When CuEr₃GeS₇ [P6₃] (at 600 K) is calculated with r2SCAN meta-GGA, the cutoff frequency for 50% of the phonon heat transport is 36 1/cm and the cutoff frequency for 90% of the phonon heat transport is 73 1/cm.
We ran r2SCAN+rVV10 on β-OPb (at 300 K) and found that its median MFP of heat-carrying phonons is 21 nm, its median phonon group velocity (heat-carrying modes) is 1.6 km/s and its median τ_ph (heat carriers) is 14 ps.
We ran r2SCAN+rVV10 on InS [P63/mmc] (at 600 K) and found that its cutoff frequency for 50% of the phonon heat transport is 47 1/cm and its cutoff frequency for 90% of the phonon heat transport is 90 1/cm.
We ran r2SCAN with spin–orbit coupling on Ge₂Os [C2/m] (remark: The undoped crystal's own electrons and holes change the coefficient by 10 μV/K or more up to 10²⁰ per cm³ at 300 K, up to 10²⁰ at 600 K and up to 10²¹ at 900 K, and the second set's often at heavier doping and lower temperature too. Those values hang on the overlap, and on giving electrons and holes the same relaxation time. HSE06 gives these bands a gap of 0.22 eV) and found that its equilibrium electron-hole pair density of the undoped crystal at room temperature is 8.4e+19 per cm³, its equilibrium electron-hole pair density of the undoped crystal at 600 K is 1.7e+20 per cm³ and its equilibrium electron-hole pair density of the undoped crystal at 900 K is 2.9e+20 per cm³.
When CrO₆SbZr [P4₂nm] is calculated with r2SCAN+U, the mean vibrational wavenumber of the Cr sublattice is 304 1/cm, the mean vibrational wavenumber of the Zr sublattice is 218 1/cm, the mean vibrational wavenumber of the Sb sublattice is 239 1/cm and the mean vibrational wavenumber of the O sublattice is 465 1/cm.
We ran r2SCAN+rVV10 on Ba₄Fe₂I₅S₄ [I4/m] and found that its root-mean-square displacement of iodine along the c axis at 298 K is 0.147 Å and its rms displacement of I perpendicular to c at 298 K is 0.130 Å.
We ran r2SCAN+U on AsCaCrO₅ [C2/c] (at 600 K) and found that its lattice thermal conductivity along the a axis is 2.5 W/m·K, its phonon thermal conductivity along b is 2.4 W/m·K and its lattice thermal conductivity κ_l in the c direction is 2.7 W/m·K.
We ran r2SCAN meta-GGA on Mg₇O₂₄Si₈ [C2/m] (at 600 K) and found that its 50% thermal conductivity accumulation frequency at 100 nm grain size is 125 1/cm and its 90% thermal conductivity accumulation frequency at 100 nm grain size is 447 1/cm.
We ran r2SCAN+rVV10 on K2CuCl3 [Pnma] and found that its rms vibrational amplitude of potassium along a single axis at T = 298 K is 0.144 Å, its rms vibrational amplitude of copper along a single axis at T = 298 K is 0.160 Å and its rms vibrational amplitude of chlorine along a single axis at T = 298 K is 0.138 Å.
When CdGa4Sb4S [R3m] is calculated with HSE06 with spin–orbit coupling, the equilibrium electron-hole pair density of the undoped crystal at room temperature is 3e+13 per cm³, the equilibrium electron-hole pair density of the undoped crystal at 600 K is 2.2e+16 per cm³ and the equilibrium electron-hole pair density of the undoped crystal at 900 K is 3e+17 per cm³.
We ran r2SCAN+U on MnTa2O6 [Pbcn] and found that its mean vibrational wavenumber of the Mn sublattice is 187 1/cm, its mean vibrational wavenumber of the Ta sublattice is 181 1/cm and its mean vibrational wavenumber of the O sublattice is 461 1/cm.
We ran r2SCAN meta-GGA on FeNbSb half-Heusler (remark: signs depend on the cell's orientation) and found that its ionic Pockels tensor component r41^ion is -1.06 pm/V.